DFT results

HSE06 gives Ti4Fe [#87] ((001)-plane biaxial strain: +1.6%) a frequency of the lowest Γ-point optical mode (negative values denote imaginary frequencies) of -48.71 cm^-1.
HISS gives In4Ga3N7 [#160] a calculated energy band gap of 1.7 eV.
PBEsol predicts that Mn2CoGe [F-43m] (+0.75% uniaxial strain along [001]) (remark: doubtful) has a frequency of the lowest Γ-point optical mode (negative values denote imaginary frequencies) of 215.4 cm^-1.
PET-OMat-S (machine-learned potential) gives MgSn2WO6 [R3] (remark: doubtful) a B0 of 75 GPa.
PBEsol predicts that Sr2InO3F [P4/nmm] has a frequency of the lowest Γ-point optical mode (negative values denote imaginary frequencies) of -67.83 cm^-1, a relative permittivity εr (electronic contribution, averaged over directions) of 3.620 and a n∞ (orientational average) of 1.903.
HSE06 gives Pb3ZnS3Te [#160] (remark: without LO-TO splitting) a highest-frequency Γ mode without LO–TO splitting of 294 cm^-1.
r²SCAN predicts that Ta4Mo [#12] has an e-ph coupling constant of 0.694 and a mean free path le of conduction electrons at 300 K of 4.212 nm.
PBEsol+DMFT predicts that KLiAgVTe4 [#82] has a largest persistent d-electron local moment in the paramagnet of 0.147 μ_B and a maximum instantaneous local moment of a d shell of 1.859 μ_B.
mBJ predicts that Mg3Zn4S5Se2 [#160] has a conduction-band effective mass of 0.29 mₑ.
PBEsol gives Au2SnSb [#160] a frequency of the lowest Γ-point optical mode (negative values denote imaginary frequencies) of 66.50 cm^-1.
SevenNet-0 (machine-learned potential) predicts that PdAlO2 [#166] (remark: without LO-TO splitting) has a highest-frequency Γ mode without LO–TO splitting of 645 cm^-1.
PET-OMAD-S (machine-learned potential) predicts that Be2Si2P3As [#5] has a heat of formation of -0.3 eV atom⁻¹.